Calculated properties

| crystal | symmetry | case | theory | result |
|---|---|---|---|---|
| SbP | R3m | - | r²SCAN+D4 | shear modulus G 39 GPa; Young's modulus E 92 GPa |
| orthorhombic Ba₃CeS₇ | Imm2 | - | r²SCAN+rVV10 | compression modulus 49 GPa |
| orthorhombic GdB | Cmcm | - | r²SCAN | maximum atomic magnetic moment μ_max 7.17 Bohr magnetons; magnetic polarization J 0.00 T; abs((N_↑ − N_↓)/(N_↑ + N_↓)) at EF 0.00 %; FM stabilisation energy against the most favourable competing order -28 meV per magnetic atom |
| monoclinic Sc₃AsTe | P2₁/m | - | r²SCAN+rVV10 | V/N 22 Å3/atom |
| tetragonal Rb₃MnH₅ | I4/mcm | - | r²SCAN | shear modulus G 10 GPa; Young's modulus E 25 GPa |
| tetragonal Zr₂Be₂Tl | P4/mbm | (221) face | r²SCAN | surface formation energy 2.0 J/m² |
| orthorhombic Tm₃Ru₂Ge₃ | Cmcm | - | r²SCAN, with independent particles | Im(ñ) of the film at 365 nm 2.19; film refractive index at 365 nm 2.74 |
| orthorhombic Mn₂FeSn₃ | Cmmm | - | r²SCAN | shear modulus G 49 GPa; Young's modulus E 121 GPa |